| Crystal | Symmetry | System | Method | Remark | Result |
|---|---|---|---|---|---|
| low-cristobalite SiO$_2$(101) with 4.9 single silanol groups per square nanometre | - | reaction O-SiMe3* + GaMe3 → O-GaMe2* + SiMe4 (inhibitor's displacement; following O-H* + SiMe3(NMe2) → O-SiMe3* + HNMe2; the grafted Si is bonded to one O of the surface), 1.63 nm² cell | rev-vdW-DF2//r2SCAN+rVV10 | not checked against measurements | E$_a$ (relative to the adsorbed state) 2.53 eV; transition state energy with respect to the isolated reactants 1.84 eV; activation energy of the reverse reaction starting from the adsorbed products 2.14 eV; overall energy barrier including desorption (largest rise from any state to a later one) 2.53 eV |
| interstitial Sr in organosilicate glass (SiCOH) with a CH3/Si ratio of 2/3 | - | charge +1, Fermi level at mid-gap, mean over cells' lowest sites | HSE06 on r2SCAN geometries | not checked against measurements; the glass is a bond-switching model | solution energy relative to an isolated Sr atom -1.87 eV |
| reaction Mo((CH3)3CN)2(N(CH3)2)2* → Mo((CH3)3CN)2(CH3NCH2)(N(CH3)2)* + H* on Mo(110) precovered with 9.1 NH per nm² | - | 1.75 nm² cell | harmonic transition-state theory on optB88-vdW//rev-vdW-DF2 | the same calculation in rev-vdW-DF2 missed its lab check on clean surfaces' barriers; it may split as it lands; the layer rearranges into a higher form than its reference, and a lower one may exist; may be too fast, as any rise to the separated fragments isn't counted | log10 of the forward rate coefficient in s⁻¹ at 200 °C -5.4; log10 of the forward rate coefficient in s⁻¹ at 300 °C -3.4; log10 of the forward rate coefficient in s⁻¹ at 400 °C -2.0 |
| gas-phase reaction SiI3N(CH3)2 → CH3NCH2 + SiHI3 | - | - | optB88-vdW//PBE0-D3(BJ) | not checked against measurements | enthalpy change for the reaction at 298 K 150.9 kJ/mol |
| clean Cu(111) | - | (cyclopentadienyl)tris(dimethylamido)hafnium adsorbed on a full inhibitor layer of 1,2,4-triazole (bound by triazole → C2H2N3* + ½ H2; 5.4 per nm²), 1.48 nm² cell | r2SCAN+rVV10 | not checked against measurements | E$_{ads}$ of the molecule (negative = bound) -1.32 eV |
| diamond(111), with one H on each top C atom | - | reaction C-H* + HfCl4 → C-HfCl3* + HCl (ligand exchange on a hydrogen-ended surface), 0.88 nm² cell | rev-vdW-DF2//r2SCAN+rVV10 | not checked against measurements | ΔE$_{ads}$ before reaction (negative if bound) -0.34 eV; reaction energy ΔE, separated reactants → separated products 2.43 eV; product-complex energy relative to the separated reactants (products adsorbed, not yet desorbed) 2.21 eV; desorption energy of the gaseous product 0.22 eV |
| Ge (germanium) | Fd-3m, No. 227 | in tension along [111], other stresses relaxed | r²SCAN | this method missed its lab check | ideal tensile strength (first maximum of the true stress) 14.5 GPa; ideal strength normalized by Young's modulus 0.095 |
| Ta(NMe2)5 adsorbed on bare InP(110) | - | coverage 0.68 per nm², intact | r2SCAN+rVV10 | - | surface deformation energy 0.30 eV; adsorbate deformation energy 1.80 eV; interaction energy of the deformed adsorbate and surface -3.50 eV; nonlocal vdW term of the adsorption energy -0.93 eV |